DFT results

HSE gives a 2D form of trigonal MnCl3 [P3212] (1-layer-thick film) (remark: not the ground state) a largest local magnetic moment (spin contribution) of 3.711 Bohr magnetons.
PET-MAD-S 1.6 (machine-learned potential) predicts that a 2D form of stage-2 lithiated graphite (LiC12) (1-layer-thick film) (remark: doubtful: it includes the strain energy of another functional's geometry) has an enthalpy of formation of -0.1 eV atom⁻¹.